First-principles data

formula & symmetry & case & theory & remark & result \\
\hline
molybdenite (molybdenum disulfide) & P6$_3$/mmc & interstitial potassium atom (K$_{\mathrm{i}}$), at the chemical-potential limit giving the lowest formation energy, Δμ(K) = -1.59 eV (elemental reference) & r2SCAN+rVV10 with HSE06 band edges + a hydrogenic model with r2SCAN's band mass & a lower state may be missing; not converged with the cell's size; not checked against measurements & defect formation energy at the valence band maximum (q = 0) 3.09 eV \\
zinc-blende aluminum antimonide & - & interstitial carbon atom (C$_{\mathrm{i}}$), at the chemical-potential limit giving the lowest formation energy, Δμ(C) = 0 eV (elemental reference) & r2SCAN+rVV10 with HSE06 band edges & a lower state may be missing; not checked against measurements & defect formation energy at the valence band maximum (q = +2) 4.07 eV; defect formation energy at the valence band maximum (q = +1) 3.78 eV; defect formation energy at the valence band maximum (q = 0) 4.08 eV; defect formation energy at the valence band maximum (q = -1) 5.15 eV; defect formation energy at the valence band maximum (q = -2) 6.37 eV; formation energy (E$_F$ = E$_g$/2) 4.08 eV \\
o-hafnium oxide & Pca2$_1$ & substitutional rhenium on the hafnium site (Re$_{\mathrm{Hf}}$), using elemental reference phases for the atomic chemical potentials & HSE06 & a hybrid suits this metal reservoir poorly; not checked against measurements & defect formation energy at the valence band maximum (q = -1) 12.24 eV; defect formation energy at the valence band maximum (q = -2) 17.15 eV; defect formation energy at the valence band maximum (q = -3) 22.13 eV \\
diamond cubic silicon & - & interstitial silver atom (Ag$_{\mathrm{i}}$), at the chemical-potential limit giving the lowest formation energy, Δμ(Ag) = 0 eV (elemental reference) & r2SCAN with HSE06 band edges & a lower state may be missing; not checked against measurements & defect formation energy at the valence band maximum (q = +1) 1.85 eV; formation energy (E$_F$ = E$_g$/2) 2.42 eV \\
rutile tin dioxide & - & substitutional boron on the oxygen site (B$_{\mathrm{O}}$), using elemental reference phases for the atomic chemical potentials & HSE06 & not checked against measurements & defect formation energy at the valence band maximum (q = +3) -4.11 eV \\
zinc-blende GeSi & F-43m & interstitial Al, in the growth that favours it most, with chemical potentials relative to the elements of 0 eV for Al & r2SCAN with HSE06 band edges & a lower state may be missing; the defect may not keep this charge in a larger cell; not checked against measurements & defect formation energy at the valence band maximum (q = +2) 2.62 eV \\
β-silicon carbide & - & interstitial nitrogen atom (N$_{\mathrm{i}}$), at the chemical-potential limit giving the lowest formation energy, Δμ(N) = -1.79 eV (elemental reference) & r2SCAN with HSE06 band edges & a lower state may be missing; not checked against measurements & defect formation energy at the valence band maximum (q = +2) 4.31 eV; defect formation energy at the valence band maximum (q = +1) 4.85 eV; defect formation energy at the valence band maximum (q = 0) 6.10 eV; defect formation energy at the valence band maximum (q = -1) 8.46 eV; formation energy (E$_F$ = E$_g$/2) 5.96 eV \\
rhombohedral germanium telluride & - & substitutional scandium on the germanium site (Sc$_{\mathrm{Ge}}$), under the most favourable growth conditions for the dopant, Δμ_Sc = -3.48 eV and Δμ_Ge = 0 eV relative to the elemental phases & r2SCAN+rVV10 with HSE06 band edges & not checked against measurements & defect formation energy at the valence band maximum (q = +1) 0.54 eV; formation energy (E$_F$ = E$_g$/2) 0.90 eV \\
tetragonal barium titanate & P4mm & substitutional chromium on the barium site (Cr$_{\mathrm{Ba}}$), under the most favourable growth conditions for the dopant, Δμ_Cr = 0 eV and Δμ_Ba = -2.76 eV relative to the elemental phases & r2SCAN with HSE06 band edges & the perfect host is probably unstable at 0 K; not checked against measurements & defect formation energy at the valence band maximum (q = +4) -4.95 eV; defect formation energy at the valence band maximum (q = +3) -4.41 eV; defect formation energy at the valence band maximum (q = +2) -2.38 eV; defect formation energy at the valence band maximum (q = +1) -1.09 eV; defect formation energy at the valence band maximum (q = 0) 1.30 eV; formation energy (E$_F$ = E$_g$/2) 0.55 eV \\
trigonal yttrium oxyfluoride & - & interstitial boron atom (B$_{\mathrm{i}}$), using elemental reference phases for the atomic chemical potentials & HSE06 & a lower state may be missing; not checked against measurements & defect formation energy at the valence band maximum (q = -2) 15.46 eV; defect formation energy at the valence band maximum (q = -3) 21.23 eV \\
ZrO$_2$ (zirconia) & P4$_2$/nmc & interstitial sodium atom (Na$_{\mathrm{i}}$), at the chemical-potential limit giving the lowest formation energy, Δμ(Na) = -0.18 eV (elemental reference) & r2SCAN with HSE06 band edges + a polaron self-interaction correction & a lower state may be missing; not checked against measurements & defect formation energy at the valence band maximum (q = 0) 3.69 eV \\
alpha-germanium & - & interstitial platinum atom (Pt$_{\mathrm{i}}$), at the chemical-potential limit giving the lowest formation energy, Δμ(Pt) = -1.02 eV (elemental reference) & r2SCAN with HSE06 band edges & an unsure finite-size correction; a lower state may be missing; not checked against measurements & defect formation energy at the valence band maximum (q = 0) 2.72 eV; formation energy (E$_F$ = E$_g$/2) 2.72 eV \\
ordered InAs$_{0.25}$P$_{0.75}$ & P$\bar{4}$3m & interstitial copper atom (Cu$_{\mathrm{i}}$), chemically ordered alloy, growth conditions giving the lowest formation energy, Δμ(Cu) = 0 eV with respect to elemental Cu & r2SCAN+rVV10 with HSE06 band edges & a lower state may be missing; not checked against measurements & defect formation energy at the valence band maximum (q = +1) 0.39 eV; formation energy (E$_F$ = E$_g$/2) 0.96 eV \\
ordered Hf$_{0.5}$Zr$_{0.5}$O$_2$ & Cmmm & substitutional gold on the hafnium site (Au$_{\mathrm{Hf}}$), under the most favourable growth conditions for the dopant, Δμ_Au = 0 eV and Δμ_Hf = -9.21 eV relative to the elemental phases & r2SCAN with HSE06 band edges & the host itself is unstable; the chemical potentials are unsure; not checked against measurements & defect formation energy at the valence band maximum (q = +1) 1.56 eV; defect formation energy at the valence band maximum (q = 0) 3.33 eV; defect formation energy at the valence band maximum (q = -1) 5.13 eV; defect formation energy at the valence band maximum (q = -2) 7.88 eV; defect formation energy at the valence band maximum (q = -3) 11.19 eV; formation energy (E$_F$ = E$_g$/2) 2.48 eV \\
2H-MoSe2 & P63/mmc & La on Mo's site, in the growth that favours it most, with chemical potentials relative to the elements of -5.51 eV for La and -1.67 eV for Mo & r2SCAN+rVV10 with HSE06 band edges & not converged with the cell's size; not checked against measurements & defect formation energy at the valence band maximum (q = 0) 5.04 eV \\
ordered Sc$_{0.125}$Al$_{0.875}$N & Cm & substitutional antimony on the aluminum site (Sb$_{\mathrm{Al}}$), ordered alloy, 2a site coordinated by 4 N at an average distance of 1.91 Å, under the growth conditions most favorable for this defect, Δμ_Sb = 0 eV and Δμ_Al = -2.23 eV relative to the elemental phases & r2SCAN with HSE06 band edges & the host itself is unstable; the chemical potentials are unsure; not checked against measurements & defect formation energy at the valence band maximum (q = +2) -1.67 eV; defect formation energy at the valence band maximum (q = +1) 1.25 eV; defect formation energy at the valence band maximum (q = 0) 4.30 eV; defect formation energy at the valence band maximum (q = -1) 8.56 eV; defect formation energy at the valence band maximum (q = -2) 13.07 eV; defect formation energy at the valence band maximum (q = -3) 18.62 eV \\
YAG (Y3Al5O12) & Ia-3d & Zn on Al's site, on the 24d site with 4 O neighbours at a mean 1.77 Å, in the growth that favours it most, with chemical potentials relative to the elements of -2.19 eV for Zn and -6.85 eV for Al & r2SCAN with HSE06 band edges + a polaron self-interaction correction & not checked against measurements & defect formation energy at the valence band maximum (q = 0) 1.67 eV \\
ceria (CeO$_2$) & - & substitutional antimony on the cerium site (Sb$_{\mathrm{Ce}}$), under the most favourable growth conditions for the dopant, Δμ_Sb = -0.57 eV and Δμ_Ce = -7.25 eV relative to the elemental phases & r2SCAN with HSE06 band edges & not checked against measurements & defect formation energy at the valence band maximum (q = +1) -1.17 eV; formation energy (E$_F$ = E$_g$/2) 0.65 eV \\
CaF$_2$ (calcium fluoride) & Fm$\bar{3}$m & interstitial tungsten atom (W$_{\mathrm{i}}$), at the chemical-potential limit giving the lowest formation energy, Δμ(W) = 0 eV (elemental reference) & r2SCAN with HSE06 band edges & a lower state may be missing; the guest may have taken a host atom's site; an unsure finite-size correction; not checked against measurements & defect formation energy at the valence band maximum (q = +5) -12.18 eV \\
β-silicon nitride & P6$_3$/m & substitutional tantalum on the silicon site (Ta$_{\mathrm{Si}}$), under the most favourable growth conditions for the dopant, Δμ_Ta = -1.67 eV and Δμ_Si = -1.6 eV relative to the elemental phases & r2SCAN with HSE06 band edges & not checked against measurements & defect formation energy at the valence band maximum (q = +1) -0.31 eV; defect formation energy at the valence band maximum (q = 0) 2.88 eV; defect formation energy at the valence band maximum (q = -1) 7.25 eV; defect formation energy at the valence band maximum (q = -2) 12.45 eV; formation energy (E$_F$ = E$_g$/2) 2.57 eV \\
ferroelectric lithium tantalate & R3c & interstitial phosphorus atom (P$_{\mathrm{i}}$), at the chemical-potential limit giving the lowest formation energy, Δμ(P) = -0.16 eV (elemental reference) & r2SCAN with HSE06 band edges & a lower state may be missing; an unsure finite-size correction; not checked against measurements & defect formation energy at the valence band maximum (q = +5) -14.43 eV; formation energy (E$_F$ = E$_g$/2) -0.84 eV \\
indium antimonide-I & - & interstitial ruthenium atom (Ru$_{\mathrm{i}}$), at the chemical-potential limit giving the lowest formation energy, Δμ(Ru) = -0.41 eV (elemental reference) & r2SCAN+rVV10 with HSE06 band edges & an unsure finite-size correction; a lower state may be missing; the guest may have taken a host atom's site; not checked against measurements & defect formation energy at the valence band maximum (q = +1) 2.69 eV; formation energy (E$_F$ = E$_g$/2) 2.87 eV \\
ordered Ge$_{0.25}$Si$_{0.75}$ & P$\bar{4}$m2 & substitutional niobium on the germanium site (Nb$_{\mathrm{Ge}}$), ordered alloy, at the chemical-potential limit that minimizes the defect formation energy, μ_Nb = -1.6 eV and μ_Ge = 0 eV referenced to the elements & r2SCAN with HSE06 band edges & not checked against measurements & defect formation energy at the valence band maximum (q = +1) 4.33 eV; defect formation energy at the valence band maximum (q = 0) 4.65 eV; defect formation energy at the valence band maximum (q = -1) 5.17 eV; defect formation energy at the valence band maximum (q = -2) 6.71 eV; formation energy (E$_F$ = E$_g$/2) 4.65 eV \\
ordered In$_{0.125}$Al$_{0.875}$N & Cm & substitutional cadmium on the aluminum site (Cd$_{\mathrm{Al}}$), ordered alloy, 2a site coordinated by 4 N at an average distance of 1.91 Å, Δμ_Cd = 0 eV and Δμ_Al = -3.06 eV relative to the elemental phases & r2SCAN with HSE06 band edges & not converged with the cell's size; not checked against measurements & defect formation energy at the valence band maximum (q = 0) 2.80 eV; defect formation energy at the valence band maximum (q = -1) 3.92 eV; formation energy (E$_F$ = E$_g$/2) 1.66 eV \\
zinc-blende indium arsenide & F$\bar{4}$3m & substitutional hafnium on the indium site (Hf$_{\mathrm{In}}$), under the most favourable growth conditions for the dopant, Δμ_Hf = -2.06 eV and Δμ_In = -0.44 eV relative to the elemental phases & r2SCAN+rVV10 with HSE06 band edges & not checked against measurements & defect formation energy at the valence band maximum (q = +1) 0.95 eV; formation energy (E$_F$ = E$_g$/2) 1.16 eV \\
tetragonal lead titanate & - & interstitial chlorine atom (Cl$_{\mathrm{i}}$), Cl chemical potential of 0 eV relative to its elemental reference & r2SCAN with HSE06 band edges & a lower state may be missing; not checked against measurements & defect formation energy at the valence band maximum (q = +3) 2.18 eV \\
YAl3N4 & Cm & interstitial Na, an ordered alloy, in the growth that favours it most, with chemical potentials relative to the elements of 0 eV for Na & r2SCAN with HSE06 band edges & a lower state may be missing; not checked against measurements & defect formation energy at the valence band maximum (q = +1) -1.02 eV; formation energy (E$_F$ = E$_g$/2) 0.84 eV \\
B-niobium pentoxide & - & substitutional carbon on the niobium site (C$_{\mathrm{Nb}}$), under the most favourable growth conditions for the dopant, Δμ_C = -1.89 eV and Δμ_Nb = -7.36 eV relative to the elemental phases & r2SCAN with HSE06 band edges & not checked against measurements & defect formation energy at the valence band maximum (q = +3) -2.12 eV; defect formation energy at the valence band maximum (q = +2) -0.15 eV; defect formation energy at the valence band maximum (q = +1) 1.73 eV; defect formation energy at the valence band maximum (q = -1) 4.40 eV; formation energy (E$_F$ = E$_g$/2) 2.37 eV \\
HfSiO4 & I41/amd & Cl on O's site, in the growth that favours it most, with chemical potentials relative to the elements of -1.99 eV for Cl and -4.53 eV for O & r2SCAN with HSE06 band edges & not converged with the cell's size; not checked against measurements & defect formation energy at the valence band maximum (q = +1) -1.07 eV; defect formation energy at the valence band maximum (q = 0) 4.25 eV; defect formation energy at the valence band maximum (q = -1) 9.03 eV; formation energy (E$_F$ = E$_g$/2) 2.56 eV \\
2H-tungsten diselenide & - & interstitial iron atom (Fe$_{\mathrm{i}}$), at the chemical-potential limit giving the lowest formation energy, Δμ(Fe) = 0 eV (elemental reference) & r2SCAN+rVV10 with HSE06 band edges & a lower state may be missing; the defect may not keep this charge in a larger cell; not checked against measurements & defect formation energy at the valence band maximum (q = -2) 5.77 eV \\
cubic scandium oxide & - & substitutional hydrogen on the oxygen site (H$_{\mathrm{O}}$), under the most favourable growth conditions for the dopant, Δμ_H = -1.12 eV and Δμ_O = -6.43 eV relative to the elemental phases & r2SCAN with HSE06 band edges & not checked against measurements & defect formation energy at the valence band maximum (q = +1) -3.97 eV; defect formation energy at the valence band maximum (q = 0) 0.94 eV; defect formation energy at the valence band maximum (q = -1) 6.15 eV; formation energy (E$_F$ = E$_g$/2) -1.12 eV \\
α-AlF3 & R-3c & interstitial Cr, in the growth that favours it most, with chemical potentials relative to the elements of 0 eV for Cr & r2SCAN with HSE06 band edges & a lower state may be missing; the guest may have taken a host atom's site; not checked against measurements & defect formation energy at the valence band maximum (q = -1) 16.04 eV; defect formation energy at the valence band maximum (q = -2) 26.55 eV \\